{"compound": "the reaction Ru(EtCp)2* + O* → Ru(EtCp)* + cyclo[C(CH2CH3)CHCH(O)CHCH]* on Ru(10-11)", "method": "rev-vdW-DF2", "remark": "this method puts whole depositions too far uphill", "reaction energy with each species adsorbed separately [eV]": -1.79}
{"compound": "otherwise H-saturated Ge(001)(2×1)", "system": "reaction SnH3* + H* → SnH2* + H2(g) (elimination from an adsorbed fragment; the group's H leaves with the other site's H) at the two atoms of one dimer (Ge-SnH3 and Ge-H), slab model with a 2.56 nm² lateral cell", "method": "HSE06-D3(BJ)//r²SCAN+rVV10", "remark": "not checked against measurements; the path's product lies well above the lowest", "reaction energy to the separated products [eV]": 1.62, "energy change of reaction up to the adsorbed products [eV]": 1.53, "product desorption energy [eV]": 0.09}
{"compound": "the reaction cyclo[CH(O)CHCHCHCH]* → (Cp)* + O* on Rh(111) precovered with 9.9 O per nm²", "system": "1.01 nm² cell", "method": "r²SCAN+rVV10//rev-vdW-DF2", "remark": "not checked against measurements; the layer rearranges into a higher form than its reference, and a lower one may exist; the search may have missed a lower arrangement of the layer; the slab's lower magnetic state isn't used", "reaction energy with each species adsorbed separately [eV]": -0.65}
{"compound": "dissociation of cyclo[CH2CH2CH2CH2CH2]* into cyclo[CH2CH2CH2CH2CH]* and H* on Sc/Si-terminated ScSi(010) (c < a < b setting)", "method": "r²SCAN+rVV10//rev-vdW-DF2", "remark": "not checked against measurements", "reaction energy with each species adsorbed separately [eV]": -0.10}
{"compound": "loss of one H atom from adsorbed CH3CHCHC to the Ir(100) surface, leaving CH3CCHC* and H*", "method": "rev-vdW-DF2", "remark": "not checked against measurements", "reaction energy with each species adsorbed separately [eV]": -0.19}
{"compound": "the reaction SiH2Cl2* → SiHCl2* + H* on Ru/Si-terminated CsCl-type RuSi(110) precovered with 16.5 Ru per nm²", "system": "0.97 nm² cell", "method": "r²SCAN+rVV10//rev-vdW-DF2", "remark": "not checked against measurements; the program warned about an electronic state; an adsorbed state may be short-lived; it may split as it lands; the surface itself rearranges", "reaction energy with each species adsorbed separately [eV]": -2.54}
{"compound": "Si0.5Ge0.5(100)-(2×1):H (one H per dimer atom)", "system": "etch step (*Ge)(*Si)GeH2 + H(g) → (*Si)GeH3 + *Ge• (H• breaking the Ge-Ge back bond; once the site has reacted with 1 H2), at a site with one Ge that starts bonded to H at 1.53, H at 1.54, Si at 2.39 and Ge at 2.43 Å, whose 2.43 Å bond breaks, 1.22 nm² cell", "method": "HSE06-D3(BJ)//r²SCAN+rVV10 with a CCSD(T) cluster correction", "remark": "not checked against measurements; one random arrangement of the alloy", "energy of reaction (infinitely separated reactants to product) [eV]": -0.95}
{"compound": "decomposition of SiClI* into SiCl* and I* over the Mo/Si-terminated (110) facet of MoSi2 in its tetragonal phase", "method": "RPBE//rev-vdW-DF2", "remark": "not checked against measurements", "reaction energy with each species adsorbed separately [eV]": -0.39}
{"compound": "surface reaction Al(Me-amd)(CH3)* ⟶ Al(Me-amd)* + CH3* on a Cu(111) slab", "system": "Me-amd: N,N'-dimethylacetamidinate", "method": "optB88-vdW//rev-vdW-DF2", "remark": "this method puts whole depositions too far uphill", "reaction energy with each species adsorbed separately [eV]": 0.78}
{"compound": "the reaction CHOH* → CH* + OH* on Al-terminated NiAl(100)", "method": "optB88-vdW//rev-vdW-DF2", "remark": "not checked against measurements", "reaction energy with each species adsorbed separately [eV]": -2.13}
{"compound": "SiH2I2* scission to SiHI2* + H* on Si-terminated IrSi (011) (axis convention b < a < c) precovered by 8.9 Cl nm⁻²", "system": "slab area 1.57 × 10⁻¹⁴ cm² per cell", "method": "RPBE//rev-vdW-DF2", "remark": "not checked against measurements; it may split as it lands", "reaction energy with each species adsorbed separately [eV]": 0.41}
{"compound": "splitting of surface-bound SiBrCl3 into surface-bound SiBrCl2 and one chlorine adatom on the silicon/titanium-terminated (131) face of C54 TiSi2 (a-axis shortest, c-axis longest)", "method": "optB88-vdW//rev-vdW-DF2", "remark": "not checked against measurements", "reaction energy with each species adsorbed separately [eV]": -2.56}
{"compound": "HfAl2O5 with an amorphous structure", "system": "reaction Hf-O + H2 → Hf-H + H-O of one molecule with one Hf-O bond, avg. over 3 typical bond sites", "method": "PBE0-D3(BJ) on r²SCAN+rVV10 geometries", "remark": "the same calculation in r2SCAN+rVV10 missed its lab check on reaction energies; a learned potential made the glass; the search is unsure in glasses with a metal; at some sites the attacked bond doesn't fully break", "ΔE_rxn (vs. free molecule + empty glass, negative = favourable) [eV]": 1.73}
{"compound": "the reaction Hf(NH3)Br3* → Hf(HBr)(NH2)Br2* on Hf/N-terminated HfN(100)", "method": "RPBE//rev-vdW-DF2", "remark": "this method puts whole depositions too far uphill; a structure isn't fully relaxed; a bond is so stretched that an adsorbate may be little more than its pieces", "reaction energy with each species adsorbed separately [eV]": 1.24}
{"compound": "fluorinated monoclinic ZrO2(-111) surface at a F coverage of 18.0 nm⁻²", "system": "ligand transfer F* + CCl4 → Cl* + CFCl3, which hands Cl to a top Zr atom (originally bonded to 5 F and 3 O), periodic surface cell, 1.33 nm² in area", "method": "r²SCAN+rVV10", "remark": "not checked against measurements; other bonds change too; the product has a lower form; the starting site has a lower form; the surface is metastable, as it has a lower form", "energy change of reaction, separated reactants to products after desorption [eV]": 0.94, "E_des of the gaseous product [eV]": 0.49}
{"compound": "hydrogenated a-Si containing 10 atomic percent hydrogen (represented by H12Si108)", "system": "reaction Si-Si + HBr → Si-Br + H-Si of one molecule with one Si-Si bond, at one 2.43 Å bond picked for a low product, with the attacked Si bonded to 4 Si, and the leaving Si to 4 Si at angles of 62°, 91° and 119° to the bond", "method": "PBE0-D3(BJ) on r²SCAN+rVV10 geometries", "remark": "the same calculation in r2SCAN+rVV10 missed its lab check on reaction energies; a learned potential made the glass; some cells of the glass have a lower form; the molecule falls apart with no barrier", "ΔE_rxn (vs. free molecule + empty glass, negative = favourable) [eV]": -1.94}